Calculated properties

According to r2SCAN, Zr4Rh2N (space group Fd-3m) has a bulk modulus of 176 GPa.
At the r2SCAN+rVV10 level, a (10$\bar{1}$1)-oriented surface of Ga$_2$Sr$_3$O$_6$ (space group R$\bar{3}$) (remark: perhaps lowered by a distortion) shows a surface energy of 1.15 J/m2.
According to r2SCAN, BeGeN2 (space group I-42d) has a density of 4.95 g/cm³, an energy above competing phases of -158 meV/atom and a cohesive energy of 5.07 eV/atom.
At the HSE06+D3 level, Pd8SnSe15O40 (space group P1) shows a volume of 14.0 Å³/atom.
At the r2SCAN level, a neutral missing tantalum atom in M-type TaGdO$_4$ (space group C2/c) shows a change of the net moment by a vacancy of 1 μB.
According to PBEsol, Ba3Pd2Zn3 (space group Cmcm) has a density of 6.50 g/cm³, an energy above competing phases of 18 meV/atom and a states at Fermi level of 0.55 per eV per atom.
According to r2SCAN+rVV10, a (01$\bar{1}$3)-oriented surface of V$_2$C (space group P$\bar{3}$m1) has a surface energy of 3.35 J/m2.
At the r2SCAN level, Ag3ZnF6 (space group P21/c) shows a largest atomic moment of 0.51 μB, a magnetisation of 0.00 T and a lead of parallel spins over the best other order of -3 meV per magnetic atom.